{"formula": "CuPdNiSn", "sg": "F-43m, No. 216", "xc": "PET-OMat-S (machine-learned potential)", "V/N [Å3/atom]": 14.7}
{"formula": "Ba2TiPbO6", "sg": "P4/mmm, No. 123", "case": "under an applied pressure of 4 GPa", "xc": "PET-OMat-S (machine-learned potential)", "V/N [Å3/atom]": 14.3}
{"formula": "BaSb2", "sg": "P21/m, No. 11", "xc": "PET-OMat-S (machine-learned potential)", "V/N [Å3/atom]": 36.4}
{"formula": "Ti6SnSb", "sg": "P-6m2", "case": "at 7.5 GPa", "xc": "LDA", "V/N [Å3/atom]": 16.1}